Simulation summary

Calculations on the reaction EtOH → C2H5O* + H* (by C-H scission, with the H going to the surface's N; EtOH = ethanol) on clean TiN(100) surface (lateral cell area: 1.16 nm²) with r2SCAN+rVV10 yield a H-N distance at the transition state (a bond that the reaction forms) of 1.22 Å, a C-H distance at the transition state (a bond that the reaction breaks) of 1.55 Å and a lower bound on the transition state's imaginary frequency of 1048 cm-1.

Calculations on the reaction NH2* + Si(nBu)(OH)3 → C4H11O3Si* + NH3 (Si(nBu)(OH)3 = butyltrihydroxysilane) on amorphous Si3N4 surface with 4.3 NH2 nm⁻² and 4.3 NH nm⁻² (lateral cell area: 1.16 nm²) with r2SCAN+rVV10 (remark: one patch of a glass that a learned potential made; the slab has a lower form) yield a H-N distance at the transition state (a bond that the reaction forms) of 1.05 Å, a Si-O distance at the transition state (a bond that the reaction forms) of 2.51 Å, a O-H distance at the transition state (a bond that the reaction breaks) of 1.69 Å and a lower bound on the transition state's imaginary frequency of 132 cm-1.

With r2SCAN+rVV10, we obtain for the reaction Y-O-H* + Hf(NMe2)4 → Y-O-Hf(NMe2)3* + HNMe2 (next cycle's ligand exchange; following O-H* + YCp3 → O-Y(C5H5)2* + CpH and then O-Y(C5H5)2* + H2O → O-Y(C5H5)(OH)* + CpH and then O-Y(C5H5)(OH)* + H2O → O-Y(OH)2* + CpH; the grafted Y is bonded to three O and one OH of the surface) on hydroxylated α-cristobalite SiO2(101) with 4.9 single silanols per nm² (1.63 nm² slab cell) (remark: a surface group had already gained or lost an atom, unlike in the equation; the reference surface relaxed to a lower form; the starting fragment isn't quite the equation's) a H-N distance at the transition state (a bond that the reaction forms) of 1.43 Å, a Hf-O distance at the transition state (a bond that the reaction forms) of 2.09 Å, a O-H distance at the transition state (a bond that the reaction breaks) of 1.12 Å, a Hf-N distance at the transition state (a bond that the reaction breaks) of 2.25 Å and a lower bound on the transition state's imaginary frequency of 687 cm-1.

With r2SCAN+rVV10, we obtain for the reaction O-H* + Hf(NMe2)4 → O-Hf(NMe2)3* + HNMe2 (first ligand exchange) on hydroxylated m-HfO2(001) (7.6 bridging OH nm⁻²) (1.06 nm² slab cell) (remark: crowded by its periodic images) a H-N distance at the transition state (a bond that the reaction forms) of 1.50 Å, a Hf-O distance at the transition state (a bond that the reaction forms) of 2.17 Å, a O-H distance at the transition state (a bond that the reaction breaks) of 1.08 Å, a Hf-N distance at the transition state (a bond that the reaction breaks) of 2.16 Å and a lower bound on the transition state's imaginary frequency of 53 cm-1.